Simulation summary

crystal	symmetry	system	theory	remark	result	expt.
famatinite-type AlAs4Ga3	-	+3% [100] uniaxial strain, lateral dimensions fixed	GGA-PBEsol	-	me* 0.03 m_e	-
AgAlO8Pt3	R3m	(0001) in-plane biaxial strain of -2%	GGA-PBEsol	-	theoretical electronic band gap 0.99 eV	-
AuPd3	I4/mmm	-	GGA-PBEsol	-	mean atomic volume 15.1 Å³/atom	-
NbO6Pb2Zr	P4/mmm	at 8 GPa	LDA	-	mean atomic volume 13.0 Å³/atom	-
anatase-type O2Zr	I4_1/amd	-	GGA-PBEsol	-	static εr 15.5	O2Zr (phase not stated): static permittivity = 25
In3GaYN5	R3m	-	BLYP	-	me* 0.08 m_e	-
CdGa2O6Zn2	R3m	constrained to the CdZn2In2O6 lattice	r²SCAN	-	theoretical electronic band gap 0.73 eV	-
Mg2CdHg3O6	R3	-	MACE-MPA-0 (machine-learned potential)	without LO-TO splitting	highest-frequency Γ mode without LO–TO splitting 510 cm^-1	-
NiTe	-	free-standing 2D crystal, both in-plane lattice constants changed by +2.4%	r²SCAN	-	DOS near EF (about ±0.2 eV) 0.805 states/eV per atom; average in-plane stress (tensile positive) 1.036 N/m	-
O4PaY	I4_1/amd	+4.5% biaxial strain in (001), no Poisson relaxation	r2SCAN+D3(BJ)	-	lowest zone-center optical phonon frequency (negative if imaginary) 36.65 cm^-1; average high-frequency dielectric constant 5.061; n∞ (orientational average) 2.250; optical anisotropy Δn (ne − no) 0.012	-
lonsdaleite (C)	P63/mmc	-3% biaxial strain in the (10-10) plane	AIREBO (force field)	-	E(ε) − E(0) 46.96 meV per atom; mean in-plane stress (negative in compression) -47.96 GPa	-
MoN2Ti	P-3m1	-	GGA-PBE	-	average vF 3.357 10⁵ m/s	-
CdLi2S4Si	I-4	uniaxial strain ε = -3% along [001]	PBE+D3(BJ)	-	mean atomic volume 20.0 Å³/atom	-
BaTiO3	Amm2	+0.75% biaxial strain in the (010) plane	LDA	doubtful	reciprocal of the direction-averaged inverse hole effective mass 1.165 m_e	-
TaGe2	I4/mmm	on the lattice of WGe2	PBE+SOC	-	DOS near EF (about ±0.2 eV) 0.263 states/eV per atom; average vF 8.040 10⁵ m/s	-
chalcopyrite AgAlSe2	I-42d	at 6 GPa	GGA-PBE	-	ΔV/V -8.760 %	-